L1₂-ordered Pd3Ag | r²SCAN | density of electronic states g(E) within roughly 0.2 eV on either side of the Fermi level 0.992 states/eV per atom
WCu3 in Pm-3m | HSE | density of electronic states g(E) within roughly 0.2 eV on either side of the Fermi level 0.500 states/eV per atom | spin polarization near EF -55.14 % | maximum atom-resolved spin moment 1.302 μB